We ran r2SCAN+rVV10 on a w-AlN(0001) parallel-plate capacitor (MoSi2(110) plates, shorted, V = 0) (8 cation planes thick, tetragonal MoSi2 strained to fit the film, abrupt single-domain model, polarized from bottom to top, with one N moved from the film's outermost layer into the electrode at the bottom interface, one per 75 Å², neutral cell) (remark: not checked against measurements; an electrode reconstructed) and found that its vacancy–Si NN distance in the optimized structure is 1.57 Å, its vacancy–N NN distance in the optimized structure is 2.85 Å, its vacancy–Al NN distance in the optimized structure is 1.82 Å, its distance from the moved N to the nearest Si (after relaxation) is 1.74 Å, its distance from the moved N to the nearest N (after relaxation) is 2.97 Å and its distance from the moved N to the nearest Mo (after relaxation) is 2.35 Å.
When a short-circuited NiSi2(111)/Al0.67Sc0.33N(0001)/NiSi2(111) capacitor with a wurtzite film and Si-terminated electrodes (8 cation planes thick, ordered alloy with zigzag chains of the rarer cation, fluorite-type NiSi2 strained to fit the film, abrupt single-domain model, polarized from bottom to top, with one N moved from the film's outermost layer into the electrode at the bottom interface, one per 83 Å², neutral cell) is calculated with r2SCAN+rVV10 (remark: not checked against measurements; an electrode reconstructed; the defect is spread over several sites), the vacancy–Si NN distance in the optimized structure is 2.27 Å, the vacancy–Sc NN distance in the optimized structure is 1.94 Å, the vacancy–N NN distance in the optimized structure is 2.77 Å, the vacancy–Al NN distance in the optimized structure is 1.58 Å, the distance from the moved N to the nearest Si (after relaxation) is 1.79 Å and the distance from the moved N to the nearest Ni (after relaxation) is 1.97 Å.